Simulation summary

Task: estimate the r2SCAN+rVV10 result for antipolar o-Hf0.5Zr0.5O2 (Pbca) with 3.12% Sr cation substitution compensated by 1.56% vacancies on the O sublattice (clamped to the polar phase's (001) plane at +2% biaxial strain, in its own lowest orientation, one quasi-random Zr16Hf15SrO63 cell) (remark: not checked against measurements).
Answer: energy relative to the polar Pca21 film -29.5 meV per formula unit

Q: What does r2SCAN+rVV10//rev-vdW-DF2 give for the reaction Ti(C6H6)2(g) + 3 SiH2Cl2(g) → TiSi(s) + 2 C6H6(g) + 2 SiHCl3(g) + 2 H2(g) (remark: this method missed its lab check, putting depositions too far uphill)?
A: The electronic reaction energy is -1.69 eV, the reaction free energy with each gas at 1 bar (200 °C) is -2.72 eV, the reaction free energy with each gas at 1 bar (300 °C) is -2.92 eV and the reaction free energy with each gas at 1 bar (400 °C) is -3.13 eV.